a-InGaZnO4 (cooling rate 3 K/ps), O atom (bonded to 2 In and 1 Zn; 3.74 Å from the defect) at an O vacancy holding two H (charge 0; as two H on metals; the missing O was bonded to 2 In and 1 Ga; nearest metals Ga at 1.9 Å, In at 2.0 Å, In at 2.5 Å, Zn at 3.1 Å and Ga at 3.4 Å) | LAK on r2SCAN geometries (remark: such values missed their lab check; a learned potential made the glass) | ¹⁷O NMR quadrupolar coupling parameter C_Q: 4.32 MHz